Simulation summary

We ran HISS on carbon-site phosphorus neighboring a carbon vacancy in 4H-silicon carbide in P6_3mc (hexagonal and quasi-cubic C sites, net spin 1 μB at charge +2 and 0 μB at charge +1, metastable configuration at charge +2) and found that its mass-weighted displacement ΔQ between the charge states (+2/+1) is 1.79 amu^½ Å and its largest displacement of an atom between the charge states (+2/+1) is 0.19 Å.
When an interstitial tungsten atom in monoclinic hafnium oxide (overall spin moment 0 μB when the defect charge is +6, 1 μB when it is +5) is calculated with HSE06 (remark: an unsure charge correction), the mass-weighted displacement ΔQ between the charge states (+6/+5) is 2.28 amu^½ Å and the largest displacement of an atom between the charge states (+6/+5) is 0.11 Å.
We ran HISS on Ta on Al's site in alpha-Al2O3 in R-3c (net spin 3 μB at charge -1 and 2 μB at charge -2) and found that its mass-weighted displacement ΔQ between the charge states (-1/-2) is 6.48 amu^½ Å and its largest displacement of an atom between the charge states (-1/-2) is 1.11 Å.
When oxygen-site nitrogen neighboring an interstitial hydrogen atom in B4 zinc oxide (μ_tot(q = +1) = 1 μB, μ_tot(q = 0) = 0 μB, q = 0 in a metastable atomic configuration) is calculated with DD-r2SCAN, the mass-weighted displacement ΔQ between the charge states (+1/0) is 3.86 amu^½ Å and the largest displacement of an atom between the charge states (+1/0) is 0.69 Å.
We ran r2SCAN on Pt on Al's site in wurtzite AlN in P63mc (net spin 1 μB at charge -2 and 0 μB at charge -3) and found that its mass-weighted displacement ΔQ between the charge states (-2/-3) is 5.18 amu^½ Å and its largest displacement of an atom between the charge states (-2/-3) is 0.34 Å.
We ran DD-r2SCAN on Al on Ga's site next to a vacancy of Ga in wurtzite GaN in P63mc (net spin 2 μB at charge +1 and 3 μB at charge 0, in a metastable form at charge +1) (remark: may be a broken-symmetry spin state; the spin is unsure) and found that its mass-weighted displacement ΔQ between the charge states (+1/0) is 1.63 amu^½ Å and its largest displacement of an atom between the charge states (+1/0) is 0.16 Å.
We ran HSE06 on zirconium-site strontium in m-zirconia (μ_tot(q = +2) = 2 μB, μ_tot(q = +1) = 1 μB, q = +1 in a metastable atomic configuration) (remark: the same atoms are lower as another defect) and found that its mass-weighted displacement ΔQ between the charge states (+2/+1) is 2.66 amu^½ Å and its largest displacement of an atom between the charge states (+2/+1) is 0.21 Å.
We ran DD-r2SCAN on gallium-site beryllium neighboring an arsenic vacancy in zinc blende gallium arsenide in F-43m (total magnetization 1 μB (charge +1) and 0 μB (charge 0), defect in a metastable atomic configuration at charges +1 and 0) (remark: one charge is never the lowest (negative U)) and found that its mass-weighted displacement ΔQ between the charge states (+1/0) is 9.39 amu^½ Å and its largest displacement of an atom between the charge states (+1/0) is 0.85 Å.
When germanium at a substitutional site neighboring magnesium at a substitutional site in cubic diamond (carbon) (overall spin moment 1 μB when the defect charge is +1, 0 μB when it is 0) is calculated with HSE06 (remark: it has rearranged away from the named sites), the mass-weighted displacement ΔQ between the charge states (+1/0) is 0.65 amu^½ Å and the largest displacement of an atom between the charge states (+1/0) is 0.10 Å.
When tin-site aluminum in rutile tin dioxide (overall spin moment 1 μB when the defect charge is 0, 0 μB when it is -1) is calculated with r2SCAN, the mass-weighted displacement ΔQ between the charge states (0/-1) is 0.76 amu^½ Å and the largest displacement of an atom between the charge states (0/-1) is 0.02 Å.
We ran HISS on germanium-site vanadium in argutite (germanium dioxide) (overall spin moment 0 μB when the defect charge is +1, 1 μB when it is 0) and found that its mass-weighted displacement ΔQ between the charge states (+1/0) is 2.34 amu^½ Å and its largest displacement of an atom between the charge states (+1/0) is 0.13 Å.
When gallium-site beryllium neighboring an oxygen vacancy in β-gallium oxide (Ga site with 6 O neighbours at a mean 2.00 Å and O site with 3 Ga neighbours at a mean 1.87 Å, magnetic moment 1 μ_B at q = 0 and 0 μ_B at q = -1, metastable configuration at q = 0) is calculated with HISS (remark: one charge is never the lowest (negative U)), the mass-weighted displacement ΔQ between the charge states (0/-1) is 3.32 amu^½ Å and the largest displacement of an atom between the charge states (0/-1) is 0.25 Å.